Calculated properties

With DFT-PBEsol, we obtain for B2 ScCu an electronic density of states near the Fermi level (within about 0.2 eV) of 0.684 states/eV per atom, a polarization-averaged intraband plasma energy of 5.210 eV and an orientation-averaged ρλ product of 9.561 10⁻¹⁶ Ω m².
With DFT-PBE, we obtain for ZrTaC₂ (R3̄m) a cell length a of 3.241 angstrom, a unit-cell parameter c of 31.82 angstrom, a mass density of 10.20 g/cm^3 and an avg. NN distance rNN of 2.275 angstrom.
Calculations on FeCoPd₂B₂ (Fmm2) with PET-OMat-S (machine-learned potential) yield a mean atomic volume of 10.6 Å³/atom.
With DFT-PBEsol, we obtain for pyrite-type PtP₂ (ε_biax = +1.5% in the (001) plane) (remark: doubtful) a mh* (harmonic average over directions) of 0.224 m_0.